Simulation summary

At the LAK on r2SCAN geometries level, a Zn atom (bonded to 4 O; to 5 O without the defect; 2.63 Å from the defect) at an O vacancy (charge +2; the missing O was bonded to 1 In, 1 Ga and 2 Zn; nearest metals Zn at 2.6 Å, Zn at 2.9 Å, Ga at 3.1 Å, In at 3.1 Å and In at 3.4 Å) in a-InGaZnO (In:Ga:Zn = 3:1:2) (remark: such values missed their lab check; a learned potential made the glass; includes a lasting rearrangement of the glass) shows a quadrupole coupling C_Q of ⁶⁷Zn of 15.5 MHz. At the ωB97M-V/SMD//B3LYP-D4 level, the Si-Si dimer bond cleavage step of silicon etching by aqueous OH⁻ (modeled at SiF-Si in a cage of nine Si atoms cut from Si(100) and capped with H) (extra explicit waters: 3, etchant: 1 M, mechanism: associative) (remark: this method missed its lab check) shows a Gibbs energy barrier at 25 °C (largest rise from the reactants or any minimum reached first) of 37.4 kJ/mol, a log10 of the Eyring rate per bond in s⁻¹ (25 °C, 1 mol/L of etchant) of 6.2 and a log10 of the second-order Eyring rate constant per bond in L mol⁻¹ s⁻¹ (25 °C, dilute limit) of 6.2.